Simulation summary

| compound | symmetry | theory | mean atomic volume [Å³/atom] |
|---|---|---|---|
| ZrWN₂ | #166 | MACE-MPA-0 (machine-learned potential) | 11.2 |